Simulation summary

Ag2AsGaO4 in P-3m1, #164, on the lattice of Ag2InGaO4 by HSE → calculated energy band gap 1.23 eV
chalcopyrite CdSnAs2 in I-42d, +3% uniaxial strain along [110], other dimensions held by r2SCAN+D3(BJ) (remark: doubtful: the gap is so narrow that the bands may be crossed or inverted) → calculated energy band gap 0.05 eV [experiment: unstrained CdSnAs2 (chalcopyrite, I-42d): band gap 0.26 eV (0 K)]
D019 Fe3Sn in P63/mmc, #194 by HSE12 → calculated energy band gap 0.00 eV
Ag2CdGeS2Se2 in C2, #5 by r²SCAN → calculated energy band gap 0.65 eV